Computed values

DFT-HSE06 predicts that KAs [P212121] has a computed direct band gap of 1.32 eV, a crystal density of 2.97 g/cm3 and a formation energy with respect to competing phases of -38 meV/atom.
DFT-HSE06 gives SiSe [C2/m] a computed direct band gap of 0.67 eV.